Computed values

## BaTiO$_3$ in #20, uniaxial strain ∥ [001]: +0.5%
GGA-PBE results
hole eff. mass (directional harmonic avg.): 1.789 m_0
strain energy per atom: 0.191 meV atom⁻¹
uniaxial stress (tension positive): 1.116 GPa

## Ba$_3$IrMn$_2$O$_9$ in #160, under biaxial strain of -4.5% in the (0001) plane
GGA-PBEsol results
remark: doubtful
average DOS within approximately ±0.4 eV of the Fermi level: 0.305 states/eV per atom
spin polarization around the Fermi energy: -37.16 %

## SnSiGe2 in P-4m2
GGA-PBE results
cell volume per atom: 26 Å^3/atom

## ordered Cd$_{0.5}$Hg$_{0.5}$S$_{0.5}$Se$_{0.5}$ in #160, uniaxial strain ∥ [0001]: +2.4%
GGA-PBEsol results
a-axis lattice constant: 4.204 Å
length of lattice vector c: 21.21 Å
volumetric mass density: 6.508 g/cm^3
mean nearest-neighbour distance: 2.571 Å
minimum first-shell coordination distance d$_{min}$ of S: 2.541 Å
distance from S to its farthest first-shell neighbor: 2.575 Å

## α-Mg
GGA-PBE results
min. optical phonon freq. at Γ (imag. as negative): 155.7 cm⁻¹

## ZrSiC2 in R3m
BLYP results
hole eff. mass (directional harmonic avg.): 0.816 m_0

## Mn$_2$Co$_4$GeSb in #166
PET-OMat-S (machine-learned potential) results
cell volume per atom: 13 Å^3/atom

## V3NbC4 in P4/mmm
MACE-MPA-0 (machine-learned potential) results
remark: without LO-TO splitting
highest phonon wavenumber at q = 0 (without LO–TO splitting): 657 cm⁻¹

## Sc$_2$AlN$_3$ in #164
CHGNet 0.3.0+D3(BJ) (machine-learned potential) results
cell volume per atom: 10 Å^3/atom

## alpha-quartz SiO2 in P3221, +1.6% biaxial strain in the (0001) plane, other dimensions held
PW91 results
remark: doubtful: it includes the strain energy of another functional's geometry
strain energy per atom: -7.385 meV atom⁻¹

## Cu$_3$NbSe$_3$S in #160
HSE results
theoretical band-gap energy: 2.2 eV

## Mn2SeTe in P-6m2, -3.6% uniaxial strain along [0001], other dimensions held
SevenNet-l3i5 (machine-learned potential) results
strain energy per atom: 4.040 meV atom⁻¹
uniaxial stress (tension positive): -1.712 GPa

## In2AlAs3 in I-4m2, -3% uniaxial strain along [110]
r²SCAN results
average strain perpendicular to the loading direction: 1.070 %

## BN in P63/mmc, -1% biaxial strain in the (0001) plane
rVV10 results
min. optical phonon freq. at Γ (imag. as negative): 36.57 cm⁻¹

## CuPt-ordered GaP$_{0.5}$As$_{0.5}$, under biaxial strain of -1% in the (0001) plane
GW (G0W0 from PBE) results
theoretical smallest valence-to-conduction band gap at the same k-point: 1.961 eV
lab value: GaP0.5As0.5 (alloy, F-43m): smallest direct gap 2.04 eV (polycrystal, 1e+17 carriers per cm³, 300 K, electroreflectance)

## B2 RuAl in #221, uniaxial strain ∥ [001]: +0.8%
PET-MAD-S 1.6 (machine-learned potential) results
remark: without LO-TO splitting
highest phonon wavenumber at q = 0 (without LO–TO splitting): 320 cm⁻¹

## Rb$_2$PtS$_2$ in #71, uniaxial strain ∥ [100]: -2.4%
HSE06@PBE results
theoretical band-gap energy: 2.3 eV

## ordered Hf$_{0.5}$Zr$_{0.5}$Cl$_4$ in #3, under biaxial strain of +1.5% in the (001) plane
PBE+D3(BJ) results
cell volume per atom: 28 Å^3/atom

## TaMoSe$_4$ in #187
GGA-PBE results
average DOS within approximately ±0.2 eV of the Fermi level: 0.436 states/eV per atom

## SiAsCl in #46, P = 0.5 GPa
HSE06@PBE results
theoretical band-gap energy: 1.6 eV

## Hf3TaS6Se2, sheet, +1.5% biaxial strain in its plane
GGA-PBEsol results
mean nearest-neighbour distance: 2.528 Å
height difference Δz between the highest and lowest atoms: 3.228 Å
minimum first-shell coordination distance d$_{min}$ of S: 2.464 Å
distance from S to its farthest first-shell neighbor: 2.555 Å

## LaMnGa$_2$ in #123, under biaxial strain of +2.4% in the (001) plane
GGA-PBEsol results
cell volume per atom: 19 Å^3/atom

## TiAl in #187
r²SCAN results
ΔH$_f$: -0.3 eV/atom
lab value: TiAl (P4/mmm): formation enthalpy -73 kJ/mol (from fcc Al and alpha-Ti)

## AlTiCN in R3m
GGA-PBE results
volumetric mass density: 4.381 g/cm^3
mean nearest-neighbour distance: 2.080 Å
a-axis lattice constant: 3.012 Å
length of lattice vector c: 14.60 Å
mean distance d$_{avg}$ of the 6 nearest atoms from the Al site: 2.110 Å